r²SCAN ΔSCF on HSE06 geometries predicts that a Ge atom (bonded to 2 Si at 2.40 to 2.41 Å and 1 Ge at 2.58 Å; 2.1 Å from the defect's centre; 2.2 Å into the Si0.5Ge0.5 from the interface) at a Ge vacancy (charge 0; 0.7 Å into the Si0.5Ge0.5 from the interface) in a stack of fully strained Si₀.₅Ge₀.₅ epilayer on (001)-oriented silicon (remark: atoms' shifts narrowly missed their lab check; one small model of the interface; includes a wider rearrangement of the stack; atoms move off their sites) has a core-level Ge 2p binding-energy shift (relative to the same atom without the defect) of -0.18 eV.

ωB97X-D3(BJ) predicts that the gas-phase formation of Cu(OOH) and HI from CuI and H₂O₂ by protonolysis has a Cu-I distance (reacting bond in the first reactant) of 2.37 Å, a Cu-I Mayer bond order (reacting bond in the first reactant) of 1.04, a Hirshfeld charge on the Cu in the first reactant of 0.36 e, a H-O distance (reacting bond in the second reactant) of 0.97 Å and a H-O Mayer bond order (reacting bond in the second reactant) of 0.98.